{"formula": "Hf2AlN", "sg": "R3m", "xc": "PBEsol", "formation enthalpy [eV per atom]": -1.19}
{"formula": "scandium(III) selenide (Sc2Se3)", "sg": "Immm", "xc": "r2SCAN+SOC", "remark": "doubtful: it includes the strain energy of another functional's geometry", "formation enthalpy [eV per atom]": -1.48}
{"formula": "AlTiTaO6", "sg": "P42nm", "xc": "MACE-MPA-0 (machine-learned potential)", "formation enthalpy [eV per atom]": -3.11}
{"formula": "MnCoNi2", "sg": "C2/m", "xc": "LDA", "remark": "doubtful", "formation enthalpy [eV per atom]": 0.04}
{"formula": "LaZrAgN", "sg": "Cmcm", "xc": "SevenNet-l3i5 (machine-learned potential)", "formation enthalpy [eV per atom]": -0.89}
{"formula": "Sr2In6Ga", "sg": "P-3m1", "xc": "HSE06", "formation enthalpy [eV per atom]": -0.35}
{"formula": "Hf2MoGa2", "sg": "P4/mbm", "xc": "r²SCAN", "formation enthalpy [eV per atom]": -0.47}
{"formula": "CoTi2Te4", "sg": "C2/m", "xc": "HSE06", "remark": "doubtful: it includes the strain energy of another functional's geometry", "formation enthalpy [eV per atom]": -0.54}
{"formula": "Nb2MoS2Se4", "sg": "P3m1", "xc": "PET-OMat-S (machine-learned potential)", "remark": "doubtful: it includes the strain energy of another functional's geometry", "formation enthalpy [eV per atom]": -0.80}
{"formula": "InAuSb", "sg": "F-43m", "xc": "SevenNet-0 (machine-learned potential)", "formation enthalpy [eV per atom]": -0.13}
{"formula": "PdCu2Zn2", "sg": "R-3m", "xc": "HSE06", "remark": "doubtful: it includes the strain energy of another functional's geometry", "formation enthalpy [eV per atom]": -0.31}
{"formula": "SnSiC2", "sg": "Pmm2", "xc": "r²SCAN", "formation enthalpy [eV per atom]": 0.75}
{"formula": "MnFe8Pt2Pd", "sg": "Amm2", "xc": "r2SCAN+rVV10", "remark": "not the ground state; doubtful: it includes the strain energy of another functional's geometry", "formation enthalpy [eV per atom]": -0.12}
{"formula": "MgVRh4Ga2", "sg": "P4/mmm", "xc": "BEEF-vdW", "formation enthalpy [eV per atom]": -0.62}
{"formula": "Cr2VNb2N5", "sg": "P1", "case": "P1 order", "xc": "PBEsol", "remark": "doubtful", "formation enthalpy [eV per atom]": -0.90}
{"formula": "Ba4CuO5", "sg": "I4/m", "xc": "MACE-MPA-0 (machine-learned potential)", "formation enthalpy [eV per atom]": -2.04}